| compound | system | theory | remark | Rice-Wang ΔW_sep per solute, most favorable free-surface site on either side of the fracture (< 0 embrittling) [eV] |
|---|---|---|---|---|
| Mg impurity at the (11-21) symmetric tilt boundary with [1-100] tilt axis in hexagonal close-packed Ru | A = 0.84 nm² per solute | DFT-PBEsol | only its sign in r2SCAN was checked against measurements | -1.96 |